{"compound": "near-interface oxygen vacancy in a-HfO2/a-InGa3Zn2O8", "system": "site in the amorphous InGa3Zn2O8 film, 5.0 Å off interface 2, bonds to 2 gallium and 1 indium", "method": "HSE06", "remark": "one site in one model; one charge is only metastable; the glass itself may hold the carrier; a nearby site is lower; a lower state of another sort isn't counted; includes a wider rearrangement of the stack; not converged with the cell's size; a lower structure may be missing; this method missed its lab check", "(+2/0) charge transition level above the VBM of amorphous InGa3Zn2O8 [eV]": 3.13, "EC − Et (+2/0, a-InGa3Zn2O8) [eV]": -0.27, "(+2/0) charge transition level above the VBM of amorphous HfO2 [eV]": 2.91, "EC − Et (+2/0, a-HfO2) [eV]": 2.64}
{"compound": "oxygen vacancy with incorporated nitrogen near the interface between amorphous Al2O3 and the amorphous InGa3Zn2O8 beneath it", "system": "0.8 Å from interface 2 on the amorphous InGa3Zn2O8 side", "method": "HISS", "remark": "one site in one model; a metastable level in HSE06; the glass itself may hold the carrier; the same calculation in HSE06 missed its lab check", "(+1/0) charge transition level above the VBM of amorphous InGa3Zn2O8 [eV]": 2.90, "(0/-1) charge transition level above the VBM of amorphous InGa3Zn2O8 [eV]": 3.01}